rhombohedral GeCr2SiTe6 (No. 146)
functional: PBE+D3(BJ)
magnetic moment: 0.6 μB per atom

PrZn3Si2 (P6/mmm)
functional: PBEsol
magnetic moment: 0.4 μB per atom

tetragonal KMnP (No. 129), (100) facet, 3.8 Å thick film
functional: PBE
remark: not the ground state
magnetic moment: 1.1 μB per atom

hexagonal Sc2V (No. 187)
functional: PBEsol
magnetic moment: 0.2 μB per atom

orthorhombic MnP (Pnma), (001) surface, 8.8 Å film
functional: PBE
magnetic moment: 0.9 μB per atom

monoclinic Ti2HfVO8 (No. 6)
functional: PBE
magnetic moment: 0.1 μB per atom

MnBi2Te4 (R-3m), sheet, 2 layers
functional: rev-vdW-DF2
magnetic moment: 0.7 μB per atom

tetragonal Ni3Fe (No. 139), (100) facet, 3.5 Å thick film
functional: PBEsol
magnetic moment: 1.3 μB per atom

YTiSi (P4/nmm), (100) surface, 6.1 Å film
functional: BLYP
remark: doubtful
magnetic moment: 0.2 μB per atom

Ta3CrTe3Se5, sheet
functional: PBE
magnetic moment: 0.1 μB per atom

L10 FePd, (110) facet, 3.8 Å thick film
functional: AM05
magnetic moment: 1.7 μB per atom

Zn2Ni2TiSiO8 (Imm2)
functional: PBE+U
magnetic moment: 0.3 μB per atom

1T-CrTe2, two-dimensional crystal, number of layers: 4
functional: rev-vdW-DF2
magnetic moment: 0.8 μB per atom

orthorhombic Zr4MnAl7 (No. 38)
functional: LDA
magnetic moment: 0.2 μB per atom

full-Heusler Co2FeAl, (110) facet, 4.0 Å thick film
functional: WC
magnetic moment: 1.2 μB per atom

orthorhombic RhCo (No. 59), (100) facet, 9.1 Å thick film
functional: optB88-vdW
magnetic moment: 1.1 μB per atom

Ru2CoCuAl2 (Cmmm), (100) surface, 6.2 Å film
functional: WC
magnetic moment: 0.3 μB per atom

HfVO4 (Cmmm)
functional: r2SCAN
magnetic moment: 0.2 μB per atom

VO2, (001) film, about 7 Å thick, with Ti for the outermost V
functional: LDA
magnetic moment: 0.2 μB per atom

Cu2Sb-type Fe2As, (100) facet, 5.5 Å thick film
functional: r2SCAN
magnetic moment: 1.8 μB per atom

trigonal CdMnTe2 (No. 156), (11-20) facet, 4.5 Å thick film
functional: HSE06
remark: not the ground state
magnetic moment: 1.2 μB per atom

face-centered cubic Co
functional: PBEsol
magnetic moment: 1.6 μB per atom
experiment: saturation moment per atom = 1.753 μB (fcc, 0 K)

SrFePdGe2 (I-4m2), (100) surface, 4.2 Å film
functional: PBEsol
magnetic moment: 0.4 μB per atom

VPt2Se6 (C2/m), sheet, 2 layers
functional: PBE+D3(BJ)
remark: doubtful: the cells may differ in a second way, such as a distortion that only some of them made, so their differences needn't come from the stated change
magnetic moment: 0.1 μB per atom